Computed values

formula, system, theory, remark, "HOMO level, with the atom-side vacuum level as zero [eV]", "bottom empty electronic level, measured from the vacuum level on the side where the atom sits [eV]"
"single Pt atom on a freestanding h-BN sheet, one layer thick, with one N atom removed", "deposited from above, final relaxed position, 71 atoms in the periodic sheet", r2SCAN+rVV10, -, -3.81, -2.43
single Cr atom on freestanding 1H-WSe2 monolayer with one Se vacancy in the top Se layer, "deposited from above, final relaxed position, 80 atoms in the periodic sheet", HSE06+rVV10 on r2SCAN+rVV10 geometries, -, -5.01, -4.00
isolated Nb atom on suspended single-layer h-BN with a V_B defect whose 3 nearest-neighbour atoms are replaced by O, "adsorbed state, 71-atom supercell of the sheet", HSE06+rVV10 on r2SCAN+rVV10 geometries, -, -3.47, -1.67
"Mn/1T-ZrS2 monolayer with one upper-face S monovacancy (one Mn atom, no substrate)", "deposited from above, final relaxed position, 47 atoms in the periodic sheet", HSE06+rVV10 on r2SCAN+rVV10 geometries, the spin state depends on the k-mesh, -5.16, -4.73